DFT results

Crystal, Symmetry, Case, Method, Remark, Result
CoNi2InSb, P-6m2, -, r2SCAN, -, density of electronic states g(E) within roughly 0.2 eV on either side of the Fermi level 0.858 states/eV per atom
Ni3AuIn2, P6/mmm, -, r2SCAN+rVV10, -, density of electronic states g(E) within roughly 0.2 eV on either side of the Fermi level 0.734 states/eV per atom
Ag2TiN2, P-3m1, -, LDA, -, density of electronic states g(E) within roughly 0.2 eV on either side of the Fermi level 0.242 states/eV per atom
Mg3Y3RhAgAu, P-6, -, vdW-DF3-opt2, -, density of electronic states g(E) within roughly 0.2 eV on either side of the Fermi level 0.848 states/eV per atom
MgGd2FeO6, C2/m, at 6 GPa, PBEsol, -, density of electronic states g(E) within roughly 0.2 eV on either side of the Fermi level 0.518 states/eV per atom; spin polarization P close to the Fermi level -100 %; maximum atom-resolved spin moment 6.790 μ_B
V4C2SnPb, P-6m2, -, PBEsol, "doubtful: the average over energy may be far from the value at the Fermi level itself, and can even change the other way", density of electronic states g(E) within roughly 0.2 eV on either side of the Fermi level 0.681 states/eV per atom
TiMnTe4, C2/m, at 4 GPa, optB88-vdW, -, density of electronic states g(E) within roughly 0.2 eV on either side of the Fermi level 0.484 states/eV per atom; spin polarization P close to the Fermi level 38.37 %; maximum atom-resolved spin moment 3.149 μ_B
TaMoCo, P3m1, -, r2SCAN, -, density of electronic states g(E) within roughly 0.2 eV on either side of the Fermi level 0.838 states/eV per atom; mean carrier speed at the Fermi energy 3.526 10⁵ m/s; spin polarization P close to the Fermi level -16.47 %; maximum atom-resolved spin moment 1.658 μ_B
MoTiTe4, P-6m2, -, r2SCAN+rVV10, -, density of electronic states g(E) within roughly 0.2 eV on either side of the Fermi level 0.231 states/eV per atom
IrSn2, Fm-3m, -, HSE06, -, density of electronic states g(E) within roughly 0.2 eV on either side of the Fermi level 0.349 states/eV per atom; mean carrier speed at the Fermi energy 8.992 10⁵ m/s
Mo2N, I41/amd, +1.2% shear strain between [110] and [001], vdW-DF, -, density of electronic states g(E) within roughly 0.2 eV on either side of the Fermi level 0.711 states/eV per atom
Al2NbB4, Immm, -, WC, -, density of electronic states g(E) within roughly 0.2 eV on either side of the Fermi level 0.230 states/eV per atom
SrCaFeN2, C2/m, -, PBEsol, not the ground state, density of electronic states g(E) within roughly 0.2 eV on either side of the Fermi level 0.196 states/eV per atom; spin polarization P close to the Fermi level 26.85 %; maximum atom-resolved spin moment 1.394 μ_B
MnAuCoGe, F-43m, on the lattice of MnRhCoGe, PBEsol, -, density of electronic states g(E) within roughly 0.2 eV on either side of the Fermi level 0.800 states/eV per atom; mean carrier speed at the Fermi energy 3.517 10⁵ m/s; spin polarization P close to the Fermi level -37.09 %; maximum atom-resolved spin moment 3.258 μ_B
Co2HfSi2, I4/mmm, -, r2SCAN+rVV10, "doubtful: the average over energy may be far from the value at the Fermi level itself, and can even change the other way", density of electronic states g(E) within roughly 0.2 eV on either side of the Fermi level 0.431 states/eV per atom
Ta2Se3, P21/m, -, r2SCAN, -, density of electronic states g(E) within roughly 0.2 eV on either side of the Fermi level 0.401 states/eV per atom
TiRh7, Fm-3m, -2% biaxial strain in the (110) plane, r2SCAN+SOC, "doubtful: the k-mesh, or the interpolation on it, may be too coarse", density of electronic states g(E) within roughly 0.2 eV on either side of the Fermi level 0.822 states/eV per atom
Ti4WCu3, P4/mmm, -4.5% biaxial strain in the (100) plane, PBEsol+SOC, -, density of electronic states g(E) within roughly 0.2 eV on either side of the Fermi level 1.223 states/eV per atom; maximum atom-resolved spin moment 0.493 μ_B; maximum on-site orbital magnetic moment (absolute value) 0.004 μ_B
SnPt2S2Se4, P3m1, -0.75% uniaxial strain along [0001], LDA, -, density of electronic states g(E) within roughly 0.2 eV on either side of the Fermi level 0.119 states/eV per atom
BrI, F-43m, -, rev-vdW-DF2, -, density of electronic states g(E) within roughly 0.2 eV on either side of the Fermi level 2.596 states/eV per atom; mean carrier speed at the Fermi energy 2.097 10⁵ m/s; energy relative to the Cmcm phase 642.0 meV atom⁻¹
ReF6, R-3, at 1 GPa, rVV10, -, density of electronic states g(E) within roughly 0.2 eV on either side of the Fermi level 1.005 states/eV per atom; spin polarization P close to the Fermi level 99.94 %; maximum atom-resolved spin moment 0.543 μ_B
delta-Al3Ni2, P-3m1, -, PBEsol, -, density of electronic states g(E) within roughly 0.2 eV on either side of the Fermi level 0.266 states/eV per atom
BaLa2Ir, R-3m, -, PBEsol, -, density of electronic states g(E) within roughly 0.2 eV on either side of the Fermi level 0.914 states/eV per atom
YMnGe2, Cmcm, -, r2SCAN, not the ground state, density of electronic states g(E) within roughly 0.2 eV on either side of the Fermi level 0.474 states/eV per atom; spin polarization P close to the Fermi level -21.76 %; maximum atom-resolved spin moment 3.281 μ_B
NbMn4Mo5, P4/mmm, -, PBEsol, -, density of electronic states g(E) within roughly 0.2 eV on either side of the Fermi level 1.223 states/eV per atom; spin polarization P close to the Fermi level 38.79 %; Voigt–Reuss–Hill shear modulus 65.67 GPa; Young's modulus (Voigt–Reuss–Hill average) 179.4 GPa; elastic constant C11 281.1 GPa; elastic constant C12 190.4 GPa
ScTiP2, P4/mmm, -, r2SCAN, -, density of electronic states g(E) within roughly 0.2 eV on either side of the Fermi level 0.477 states/eV per atom; mean carrier speed at the Fermi energy 4.939 10⁵ m/s
Ta4Re, I4/m, at 15 GPa, PBEsol, -, density of electronic states g(E) within roughly 0.2 eV on either side of the Fermi level 0.739 states/eV per atom
Zr3C4, Immm, -, r2SCAN, -, density of electronic states g(E) within roughly 0.2 eV on either side of the Fermi level 0.407 states/eV per atom
Co2PtIr2Al3, Pmm2, -, PBEsol, -, density of electronic states g(E) within roughly 0.2 eV on either side of the Fermi level 0.583 states/eV per atom; spin polarization P close to the Fermi level -9.24 %; maximum atom-resolved spin moment 0.962 μ_B
ZnSnSeTe, Amm2, -, LDA (VWN), -, density of electronic states g(E) within roughly 0.2 eV on either side of the Fermi level 0.421 states/eV per atom; mean carrier speed at the Fermi energy 6.447 10⁵ m/s
Zr2Ta2NbFe, C2/m, -, r2SCAN, "doubtful: the average over energy may be far from the value at the Fermi level itself, and can even change the other way", density of electronic states g(E) within roughly 0.2 eV on either side of the Fermi level 0.809 states/eV per atom
MoPd3Si5, P3m1, -, r2SCAN, -, density of electronic states g(E) within roughly 0.2 eV on either side of the Fermi level 0.431 states/eV per atom; Voigt–Reuss–Hill shear modulus 26.10 GPa; Young's modulus (Voigt–Reuss–Hill average) 73.82 GPa; elastic constant C11 176.9 GPa; elastic constant C12 119.8 GPa; elastic constant C13 125.7 GPa